Formula & Symmetry & Case & Method & Remark & Result \\
\hline
3C-SiC & F$\bar{4}$3m, no. 216 & Mn replacing C, q = +1, 2S = 2, relaxed to a structure like Mn_i + adjacent vacancy & DFT (PBEsol) & from a small supercell, whose images affect the defect strongly & on-site force constant of Mn along the softest direction 6.6 eV/Å²; on-site IFC of Mn (intermediate axis) 24.1 eV/Å²; largest eigenvalue of the on-site force-constant matrix of Mn 24.1 eV/Å² \\
amorphous InGaZnO₄ quenched at 3 K/ps & - & O atom (bonded to 2 In and 1 Zn at 1.96 to 2.07 Å), no defects, quench #4 & r2SCAN meta-GGA & such values missed their lab check; a learned potential made the glass & ¹⁷O QCC (C_Q) 4.33 MHz; electric field gradient asymmetry parameter 0.82 \\
the gas-phase ion-pair formation e⁻ + SbOCl3 → SbOCl2⁺ (rearranged) + Cl⁻ + e⁻ & - & - & r2SCAN-D4//ωB97X-D3(BJ) & not checked against measurements & minimum energy thermochemically required for the reaction at 0 K 8.46 eV \\
OH-terminated amorphous SiO₂ (4.1 OH nm⁻²) & - & reaction O-H* + Ru(tmm)(CO)3 → O-Ru(CO)3(tmm·H)* (Ru(tmm)(CO)3 = tricarbonyl(trimethylenemethane)ruthenium) at a full inhibitor layer of 1,3-dimethylimidazol-2-ylidene (bound by IMe + H* → C5H9N2*; 0.7 per nm²), lateral cell area: 1.45 nm² & HSE06-D3(BJ)//r2SCAN+rVV10 & not checked against measurements; one patch of a glass that a learned potential made; the slab has a lower form & ΔETS (vs. separated reactants) 0.62 eV; reaction barrier from the adsorbed state 1.35 eV; ΔETS = ETS(with inhibitor) − ETS(without inhibitor), best site on each surface 0.50 eV; ΔE_rxn (separated reactants → adsorbed products) -0.50 eV \\
Mo(NMe2)4 adsorbed on Ru(0001), with a quarter layer of O in hcp hollows (2×2) & - & molecular adsorption, coverage 0.99 nm⁻² & r2SCAN+rVV10 & partly dissociated, with a bond stretched by over 18% & Bader charge on the adsorbate (net, positive for electron loss) 0.41 e; adsorption-induced work function change -1.99 eV \\
Cl-covered Si(001)-2×1 & - & reaction GeCl2(g) + Cl* → GeCl3* (insertion in a surface bond) at a surface Ge atom next to Ge, 2.36 nm² slab cell & ωB97M-V//r2SCAN+rVV10 with a CCSD(T) cluster correction & not checked against measurements & energy barrier measured from the adsorbed state 0.80 eV; relative energy of the transition state (zero = separated reactants) 0.43 eV; reverse reaction barrier 1.20 eV; overall reaction barrier, maximum energy rise from any state to a subsequent state 0.80 eV \\
one Li atom on free-standing monolayer 1H-MoS2 with two S vacancies, one in each face and as close as they can be & - & - & r2SCAN+rVV10 & this method missed its lab check & binding strength at the deepest site, measured from the isolated atom (positive if bound) 2.67 eV; formation energy at the most stable site, referenced to bulk Li -1.05 eV; energy at the most stable site relative to an adatom on the pristine sheet -0.77 eV \\
CuAl2 & I4/mcm & Mo-O pair (Mo on Al's site and interstitial O), θ phase structure, 96-site supercell, 3.68 Å apart, sharing 1 host neighbour, O beside 4 Al & RPBE on rescaled r2SCAN geometries & not checked against measurements; the interaction reaches far, so further shells and periodic images may matter & E_bind (> 0 attractive, < 0 repulsive) 0.218 eV \\
gallium arsenide (GaAs) & F-43m & Na in an interstitial site at the intrinsic (111) stacking fault, in the q = +1 charge state & r2SCAN (VASP) & not checked against measurements; uncertain by about 0.005 eV from the potential step across the fault & minimum segregation energy over sites in the planar fault, for the side of the polar fault on which the defect has the lower energy, negative if bound to the fault -0.443 eV \\
SiH₄ + HI → SiH₃I + H₂ (gas-phase protonolysis) & - & - & ωB97X-D3(BJ) & - & d(Si-H) for the reacting bond of reactant 1 1.48 Å; Si-H Mayer BO (reacting bond, reactant 1) 0.96; q_Hirshfeld(Si) in the first reactant 0.29 e; r(H-I) for the reacting bond of reactant 2 1.61 Å; BO_Mayer(H–I) of the reacting bond in reactant 2 0.99 \\
single gas-phase pair of neutral B and Sb atoms & - & lowest-energy state found, with respect to the isolated atoms & scalar-relativistic MP2 & not checked against measurements & V(r = 0.9 Å) 73.50 eV; V(r = 1 Å) 47.27 eV; V(r = 1.1 Å) 30.46 eV; V(r = 1.2 Å) 19.20 eV; V(r = 1.3 Å) 11.49 eV; V(r = 1.4 Å) 6.218 eV \\
LiTi3S6 & P-3m1 & r2SCAN structure & r2SCAN meta-GGA & without dispersion, so weakly bound layers or chains may lie too far apart & average Fermi velocity 3.30 ×10⁵ m/s \\